DFT results

an extra Mo atom in amorphous GeO2, charge 0, mean over cells / HSE06 on r²SCAN geometries (remark: not checked against measurements; a learned potential made the glass; a saddle is unconfirmed; a lower path may be missing) / effective migration barrier over 10 Å, measured from the lowest site 4.35 eV
molybdenum interstitial in amorphous WO3, charge state +6, averaged over cells / r²SCAN (remark: not checked against measurements; a learned potential made the glass; a saddle is unconfirmed; a lower path may be missing; the glass settles at the lowest site, which raises the barrier) / effective migration barrier over 10 Å, measured from the lowest site 3.21 eV